Calculated properties

cubic indium sesquioxide, V_O center, charge +1, spin 1/2, about C1 symmetry, nucleus: In with 6 O at 2.17 to 2.28 Å, 3.36 Å from the atom with the most spin by DFT-HSE06 (remark: probably depends on the cell's size; the isotropic part lacks core polarization) → smallest-magnitude principal component of the indium-115 hyperfine interaction 167 MHz, intermediate-magnitude principal value of the ¹¹⁵In hyperfine tensor 167 MHz, largest-magnitude principal value of the ¹¹⁵In hyperfine tensor 169 MHz
InGaZnO4 (P2/m), interstitial F, Ga and Zn ordered in rows, charge 0, spin 1/2, about Cs symmetry, nucleus: In with 6 O at 2.16 to 2.25 Å, 5.15 Å from the atom with the most spin by DFT-HSE06 (remark: the isotropic part lacks core polarization) → smallest-magnitude principal component of the indium-115 hyperfine interaction -7.69 MHz, intermediate-magnitude principal value of the ¹¹⁵In hyperfine tensor -7.94 MHz, largest-magnitude principal value of the ¹¹⁵In hyperfine tensor -7.97 MHz
zinc-blende InP (F-43m), vacancy of In, charge 0, spin 1/2, about Cs symmetry, nucleus: In with 3 P at 2.59 to 2.60 Å, with the most spin by DFT-HSE06 (remark: a lower, rearranged state exists; the state is in doubt; the isotropic part lacks core polarization) → smallest-magnitude principal component of the indium-115 hyperfine interaction 3728 MHz, intermediate-magnitude principal value of the ¹¹⁵In hyperfine tensor 3728 MHz, largest-magnitude principal value of the ¹¹⁵In hyperfine tensor 3999 MHz
diamond cubic elemental silicon, Siᵢ–In_Si, charge 0, spin 1/2, about Cs symmetry, nucleus: In with 5 Si at 2.44 to 2.79 Å, part of the defect, 2.52 Å from the atom with the most spin by DFT-HSE06 (remark: probably depends on the cell's size; the isotropic part lacks core polarization) → smallest-magnitude principal component of the indium-115 hyperfine interaction 13.4 MHz, intermediate-magnitude principal value of the ¹¹⁵In hyperfine tensor 15.1 MHz, largest-magnitude principal value of the ¹¹⁵In hyperfine tensor 66.4 MHz